Calculated properties

| Compound | Space group | System | Functional | Result |
|---|---|---|---|---|
| Ag₃CuIn₂ | Pm | - | vdW-DF3-opt1 | V/N 17.6 Å³ per atom |
| hafnon (HfSiO₄) | - | at 15 gigapascals | PBE0 | calculated minimum direct energy gap 8.920 eV |
| In3Ga5Sb8 | P3m1 | - | PET-OMat-S (machine-learned potential) | polycrystalline shear modulus in the Voigt-Reuss-Hill approximation 21.58 GPa; VRH-averaged elastic modulus E 54.78 GPa; C11 69.25 GPa; C12 28.16 GPa; C13 19.45 GPa; C33 83.73 GPa |
| TaMoNiPt | Pmmm | - | LDA | V/N 14.2 Å³ per atom |